Computed values

We ran HSE06 on r2SCAN geometries on an In atom (bonded to 6 O; 3.72 Å from the defect) at an O vacancy (charge +2; the missing O was bonded to 2 In and 2 Zn; nearest metals Zn at 1.8 Å, In at 2.6 Å, Zn at 2.6 Å, In at 2.7 Å and In at 3.4 Å) in amorphous indium gallium zinc oxide with an atomic ratio of In:Ga:Zn = 2:1:3 (remark: such values missed their lab check, which had only other elements; a learned potential made the glass; includes a lasting rearrangement of the glass) and found that its quadrupole coupling C_Q of ¹¹⁵In is -263 MHz.